We ran PET-OMat-S (machine-learned potential) on KGdMo$_{2}$O$_{6}$ in #123 (remark: without LO-TO splitting) and found that its highest phonon wavenumber at q = 0 (without LO–TO splitting) is 695 1/cm.

We ran DFT (PBE) on BeSiN2 in P-6m2 (remark: doubtful; without LO-TO splitting) and found that its highest phonon wavenumber at q = 0 (without LO–TO splitting) is 1026 1/cm.